GaMn$_3$ (10$\bar{1}$0) surface (space group P6$_3$/mmc), 13.2 Å thick layer | HSE12s (remark: not the ground state) | calculated E$_g$ 0.00 eV; vs experiment: bulk GaMn3 (tetragonal DO22, I4/mmm): band gap = 0 eV (a metal, no gap)
Au7Cd2Ga2 (space group C2/m) | DFT-HSE06 | calculated E$_g$ 0.00 eV
Tl2HgSnTe4 (space group I-42m), (100) surface, 12.6 Å film | HISS+SOC | calculated E$_g$ 1.13 eV
wolframite-type gallium orthoniobate (0 1 0) surface, 16.7 Å thick layer | DFT-HSE06 | calculated E$_g$ 4.51 eV
PtHf$_6$Se$_2$ (space group P$\bar{6}$2m) | DFT-HSE06 | calculated E$_g$ 0.00 eV
OsO$_2$Cl$_2$ (space group I4/mmm), atomically thin sheet, 3 layers thick | rVV10 | calculated E$_g$ 0.00 eV
orthorhombic PtCaH4 (space group Immm), (100) surface, d_slab = 7.7 Å | DFT-r2SCAN | calculated E$_g$ 2.13 eV
Ta$_3$Hf$_2$ (0 0 1) surface (space group C2/m), 14.5 Å thick layer | LDA (VWN) | calculated E$_g$ 0.00 eV
MoTaSi$_2$C$_4$ (11$\bar{2}$0) surface (space group P3m1), 6.3 Å thick layer | DFT-HSE06 (remark: doubtful) | calculated E$_g$ 0.21 eV
Pd3AuCu (space group C2/c), (001) surface, 8.9 Å film | DFT-PBEsol | calculated E$_g$ 0.00 eV
Rh2CuAl3 (space group P2/m) | r2SCAN+rVV10 | calculated E$_g$ 0.00 eV
PtTa$_5$ (1 0 0) surface (space group C2/m), 19.3 Å thick layer | DFT-HSE06 | calculated E$_g$ 0.00 eV